Computed values

* Ta3Cr3N (Fd-3m): DFT (r2SCAN) formation energy from the elements -0.4 eV atom⁻¹
* RuHf8Te6 (Pmmn): DFT (r2SCAN) formation energy from the elements -0.7 eV atom⁻¹
* Ca2P2S6 (C2/m): DFT (r2SCAN) formation energy from the elements -1.2 eV atom⁻¹
* ScBi7Sb8O32 (C2): DFT (r2SCAN) formation energy from the elements -1.6 eV atom⁻¹
* 3R-NbSe2 (R3m): rev-vdW-DF2 formation energy from the elements -0.9 eV atom⁻¹
* face-centered cubic Ac: DFT (r2SCAN) formation energy from the elements 0.0 eV atom⁻¹
* TcV3B4 (Pmm2): DFT (r2SCAN) formation energy from the elements -0.8 eV atom⁻¹
* Ca2Ni3Rh (R-3m): r2SCAN+rVV10 formation energy from the elements -0.2 eV atom⁻¹
* Sc2Mn3Si (P63/mmc): DFT (r2SCAN) formation energy from the elements -0.4 eV atom⁻¹
* Cs4OBr2 (I4/mmm): DFT (r2SCAN) formation energy from the elements -1.6 eV atom⁻¹
* PtS2 (P-3m1): vdW-DF-cx formation energy from the elements -0.4 eV atom⁻¹ [lab value: formation enthalpy -109.16 kJ/mol (298 K)]
* Ga2Te3 (Cc): HSE06+D3 formation energy from the elements -0.4 eV atom⁻¹ [lab value: Ga2Te3 (α, F-43m): formation enthalpy -239 kJ/mol]
* Cd2CaTe3 (Cc): r2SCAN+rVV10 formation energy from the elements -0.9 eV atom⁻¹
* Cd3HgSe4 (P-4m2): r2SCAN+rVV10 formation energy from the elements -0.6 eV atom⁻¹
* La5C2I9 (P-1): DFT (r2SCAN) formation energy from the elements -1.5 eV atom⁻¹
* Sr7Cu8ZnO16 (Cm): r2SCAN+U formation energy from the elements -1.8 eV atom⁻¹